{"formula": "pristine Mo(110) slab", "case": "band of the C-C stretch of C bonded to two C and two Mo (mixed with the bend of CH bonded to two C and two Mo; C-C stretch of CH bonded to two C and Mo; one mode per cell) at the reacting site after the step C5H5* → C5H4* + H* (earlier: Cp is adsorbed alone), 1.1 nm² cell", "xc": "rev-vdW-DF2", "remark": "the product may have lower forms", "mean bond length ⟨r⟩ of the stretching bonds [Å]": 1.453}
{"formula": "pristine Ru(0001) slab", "case": "band of the symmetric W-F stretch of F bonded to Ru and W (one mode per cell) at the reacting site after the step WF6 → WF5* + F*, 1.0 nm² cell", "xc": "r2SCAN+rVV10", "remark": "the product may have lower forms", "mean bond length ⟨r⟩ of the stretching bonds [Å]": 1.971, "k_∥ (Cartesian, interatomic, along the bond) [eV/Å²]": 12.7}
{"formula": "pristine Rh(111) slab", "case": "band of the antisymmetric C-H stretch of CH3 bonded to three Rh (2 modes per cell) at the reacting site after the step InMe3 → InMe2* + Me*, 1.0 nm² cell", "xc": "PBEsol", "remark": "the product may have lower forms", "mean bond length ⟨r⟩ of the stretching bonds [Å]": 1.136}
{"formula": "low-cristobalite SiO2(101) (single-silanol coverage: 4.9 nm⁻²)", "case": "band of the antisymmetric Hf-N stretch of N bonded to two C and Hf (mixed with the rock of CH3 bonded to N; symmetric N-C stretch of CH3 bonded to N; one mode per cell) at the reacting site after the step Ge-O-H* + Hf(NMe2)4 → Ge-O-Hf(NMe2)3* + HNMe2 (earlier: GeCl4 binds at O-H and loses Cl as HCl, then H2O replaces the grafted group's Cl with OH, releasing HCl (three times)), 1.6 nm² cell", "xc": "PBEsol", "remark": "the product may have lower forms", "mean bond length ⟨r⟩ of the stretching bonds [Å]": 2.022}
{"formula": "hydroxylated (0001) surface of α-Al2O3 at a bridging OH coverage of 15.3 nm⁻²", "case": "band of the antisymmetric Mo-F stretch of F bonded to Mo (mixed with the bend of OH bonded to two Al; the higher in wavenumber of 2 such; 2 modes per cell) at the reacting site after the step O-H* + MoF6 → O-MoF5* + HF, 1.4 nm² cell", "xc": "rev-vdW-DF2", "remark": "the product may have lower forms", "mean bond length ⟨r⟩ of the stretching bonds [Å]": 1.891}
{"formula": "otherwise H-terminated Si(001)-2×1", "case": "band of the symmetric Si-B stretch of BH2 bonded to two Si (one mode per cell) at the reacting site after the step B2H6(g) → BH3* + BH3(g) (at the two atoms of one dimer (bare Si and bare Si)), 2.4 nm² cell", "xc": "rev-vdW-DF2", "remark": "the product may have lower forms", "mean bond length ⟨r⟩ of the stretching bonds [Å]": 2.070}
{"formula": "hydroxylated monoclinic HfO2(001) (bridging OH density 7.6 nm⁻²)", "case": "band of the antisymmetric Hf-O stretch of O bonded to three Hf (mixed with the bend of OH bonded to three Hf; antisymmetric Hf-O stretch of OH bonded to two Hf; the 2nd highest in wavenumber of 3 such; one mode per cell) at the reacting site after the step O-H* + HfCl4 → O-HfCl3* + HCl, 1.1 nm² cell", "xc": "PBEsol", "remark": "the product may have lower forms", "mean bond length ⟨r⟩ of the stretching bonds [Å]": 2.048}
{"formula": "unpassivated Ge(100) reconstructed into asymmetric dimers with p(2×2) periodicity", "case": "band of the antisymmetric N-C stretch of CH3 bonded to N (one mode per cell) at the reacting site after the step SiMe3(NMe2) → SiMe3* + NMe2*, 1.3 nm² cell", "xc": "PBEsol", "remark": "the product may have lower forms", "mean bond length ⟨r⟩ of the stretching bonds [Å]": 1.445}
{"formula": "β-Si3N4(0001) covered with NH2 (6.0 nm⁻²) and NH (6.0 nm⁻²)", "case": "band of the Si-N stretch of NH2 bonded to Ru and Si (one mode per cell) at the reacting site after the step Ru(chd)(CO)3 → Ru(chd)(CO)2* + CO (chd = 1,3-cyclohexadiene), 1.5 nm² cell", "xc": "PBEsol", "remark": "the product may have lower forms", "mean bond length ⟨r⟩ of the stretching bonds [Å]": 1.787}
{"formula": "amorphous InGaZnO4 surface with 6.9 OH groups per nm²", "case": "band of the O-H stretch of hydrogen-bonded OH bonded to Ga (one mode per cell) at the reacting site after the step O-H* + Si(OEt)4 → O-Si(OEt)3* + EtOH, 1.2 nm² cell", "xc": "PBEsol", "remark": "one small patch, and a learned potential made the glass; the product may have lower forms", "mean bond length ⟨r⟩ of the stretching bonds [Å]": 0.988}
{"formula": "pristine Ir(111) slab", "case": "band of the Al-C stretch of CH3 bonded to Al (mixed with the rock of CH3 bonded to Al; one mode per cell) at the reacting site before the step Cl* + AlMe2* → AlMe2Cl (earlier: AlMe2Cl monomer dissociates at its bond to Cl), 1.0 nm² cell", "xc": "r2SCAN+rVV10", "mean bond length ⟨r⟩ of the stretching bonds [Å]": 1.942, "k_∥ (Cartesian, interatomic, along the bond) [eV/Å²]": 12.2, "contrib. of named motion to band [%]": 53}
{"formula": "bare W(110)", "case": "band of the antisymmetric C-H stretch of CH3 bonded to C (the higher in wavenumber of 2 such; 2 modes per cell) at the reacting site after the step Ru(dmbd)(CO)3 → Ru(dmbd)(CO)2* + CO* (dmbd = 2,3-dimethylbutadiene), 1.1 nm² cell", "xc": "rev-vdW-DF2", "remark": "the product may have lower forms", "mean bond length ⟨r⟩ of the stretching bonds [Å]": 1.099}
{"formula": "Si0.5Ge0.5(100) with each dimer bearing OH at its Si end and H at its Ge end, on alternating sides from dimer to dimer along the row", "case": "band of the Si-O stretch of O bonded to Hf and Si (mixed with the symmetric N-C stretch of CH3 bonded to N; Hf-O stretch of O bonded to Hf and Si; one mode per cell) at the reacting site after the step O-H* + Hf(NMe2)4 → O-Hf(NMe2)3* + HNMe2, 1.2 nm² cell", "xc": "PBEsol", "remark": "one random arrangement of the alloy; the product may have lower forms", "mean bond length ⟨r⟩ of the stretching bonds [Å]": 1.633}
{"formula": "TiN(111), with a full layer of O in the places of the next N, and H on one O in three", "case": "band of the Si-O stretch of O bonded to Si and three Ti (mixed with the symmetric Ti-O stretch of O bonded to Si and three Ti; one mode per cell) at the reacting site after the step O-H* + SiMe3(NMe2) → O-SiMe3* + HNMe2, 0.9 nm² cell", "xc": "r2SCAN+rVV10", "remark": "an idealized termination; the product may have lower forms", "mean bond length ⟨r⟩ of the stretching bonds [Å]": 1.719, "k_∥ (Cartesian, interatomic, along the bond) [eV/Å²]": 13.4, "contrib. of named motion to band [%]": 65}